K2NaCrH6 (space group Fm-3m), (110) surface, 11.4 Å film by AM05 (remark: doubtful: it includes the strain energy of another functional's geometry) -> surface energy 0.44 J/m2
MgBeSn₂As₄(100) (space group No. 82), d_slab = 14.4 Å by r²SCAN+D3(BJ) -> surface energy 0.98 J/m2
NaZn2AlSeS3 (space group Cm) by DFT (PBEsol) -> formation energy -0.92 eV/atom
BaCuBiTe₃(010) (space group No. 11), d_slab = 13.2 Å by hybrid DFT (HSE06) -> calculated band gap 1.45 eV
YSc₂O₄ (space group No. 63), point defect V_O⁰ (next to 4 Sc), simulation box of 42 atoms by r²SCAN+D3(BJ)-ATM -> density of states within about 0.4 eV of the Fermi level 0.215 states/eV per atom
SrCo₂PAs(100) (space group No. 107), d_slab = 7.6 Å by DFT (r2SCAN) -> net magnetic moment 0.08 μB/atom
NbNi2Al5 (space group I4/mmm), (100) surface, 9.8 Å film by r²SCAN+rVV10 (remark: doubtful) -> density of states within about 0.2 eV of the Fermi level 0.325 states/eV per atom
GaAl₄PAs₄(010) (space group No. 8), d_slab = 4.0 Å by hybrid DFT (HSE06) -> calculated smallest direct gap 2.699 eV
In₆Ga₂Te₅SeS₂ (space group No. 8) by r²SCAN+D3(BJ) (remark: doubtful: it includes the strain energy of another functional's geometry) -> energy of mixing from In3GaSe3S and In3GaTe3S in the R3m structure 15.15 meV/atom
Y₄Ni₆TlInGe₈ (space group No. 121) by HSE12 -> density of states within about 0.4 eV of the Fermi level 0.269 states/eV per atom, energy of mixing from Y2Ni3TlGe4 and Y2Ni3InGe4 in the P-4m2 structure 0.321 meV/atom
In₂Te(100) (space group No. 63), d_slab = 4.3 Å by DFT (r2SCAN) -> mean distance to the nearest neighbour 2.912 Å, distance between the film's outermost nuclei 3.017 Å, shortest distance between two atoms 2.901 Å
MgY₃C (space group No. 221) by DFT (LDA) -> density of states within about 0.4 eV of the Fermi level 1.018 states/eV per atom
Ag₂ClBr(110) (space group No. 42), d_slab = 8.1 Å by MACE-MPA-0 (machine-learned potential) -> surface energy 0.06 J/m2
CsLiCd3O4 (space group Cm), neutral Cd vacancy (site 3 of 3), 27-atom cell by DFT (PBEsol) -> net spin moment of the cell 1.994 μB, largest spin moment on one atom 0.290 μB
Ta₃Mn (space group No. 223), point defect Mn_Ta⁰, Mn-rich environment, 32 atoms per supercell by r²SCAN-L (remark: doubtful: it includes the strain energy of another functional's geometry) -> formation energy 0.19 eV
CaPdIn₂(001) (space group No. 63), d_slab = 11.6 Å by hybrid DFT (HSE06) -> calculated band gap 0.00 eV